DFT results

When manganous phosphate (#14) is calculated with r2SCAN+U (remark: the magnetic order is undecided), the magnetic moment is 0.4 Bohr magnetons per atom. We ran DFT-r2SCAN on Ir2La3B2N3 (#139) and found that its magnetic moment is 0.0 Bohr magnetons per atom. When ZrNbPd6 (P4/mmm) is calculated with DFT-r2SCAN, the magnetic moment is 0.1 Bohr magnetons per atom. When ZnCu2SiTe2Se2 (#42) is calculated with r2SCAN+rVV10, the magnetic moment is 0.0 Bohr magnetons per atom. When PtZn3Cd8Te12 (#1) is calculated with r2SCAN+rVV10, the magnetic moment is 0.0 Bohr magnetons per atom. When antiperovskite ZnMn3N (#221) is calculated with DFT-r2SCAN, the magnetic moment is 0.0 Bohr magnetons per atom. We ran DFT-r2SCAN on Ag5Au4Zn2 (C2/m) and found that its magnetic moment is 0.0 Bohr magnetons per atom. We ran r2SCANh on ordered Ba0.25Ca5.75TiO8 (#65) and found that its magnetic moment is 0.0 Bohr magnetons per atom. We ran r2SCAN+rVV10 on Sc2SBr2 (#166) and found that its magnetic moment is 0.0 Bohr magnetons per atom. When Lu24YCu23O72 (P-1) is calculated with r2SCAN+U, the magnetic moment is 0.0 Bohr magnetons per atom. We ran DFT-r2SCAN on SnHf3 (#139) and found that its magnetic moment is 0.0 Bohr magnetons per atom. We ran DFT-r2SCAN on Co2Tb3Ge4 (#12) (remark: 4f moments left out) and found that its magnetic moment is 0.0 Bohr magnetons per atom. When Ca3Te2O6Br2 (#12) is calculated with r2SCAN+rVV10, the magnetic moment is 0.0 Bohr magnetons per atom. We ran DFT-r2SCAN on GaPb4 (I4/m) and found that its magnetic moment is 0.0 Bohr magnetons per atom. We ran DFT-HSE06 on BiCaO3 (#14) and found that its magnetic moment is 0.0 Bohr magnetons per atom. We ran DFT (LDA) on Ti5N2 (#15) and found that its magnetic moment is 0.0 Bohr magnetons per atom. When ZnMg2P2 (#156) is calculated with DFT-HSE06, the magnetic moment is 0.0 Bohr magnetons per atom. When PbSnB2O6 (#148) is calculated with DFT-r2SCAN, the magnetic moment is 0.0 Bohr magnetons per atom. We ran DFT-r2SCAN on Al7Ti3 (#65) and found that its magnetic moment is 0.0 Bohr magnetons per atom. We ran DFT-PBEsol on theta-aluminum oxide and found that its magnetic moment is 0.0 Bohr magnetons per atom. When Li3CrV2O6 (C2/m) is calculated with r2SCAN+U, the magnetic moment is 0.0 Bohr magnetons per atom. When Rh3Zr2Hf (#71) is calculated with r2SCAN+rVV10, the magnetic moment is 0.0 Bohr magnetons per atom. We ran DFT-HSE06 on zinc blende beryllium sulfide (#216) and found that its magnetic moment is 0.0 Bohr magnetons per atom. When YLa2O3 (#164) is calculated with r2SCAN+rVV10, the magnetic moment is 0.0 Bohr magnetons per atom.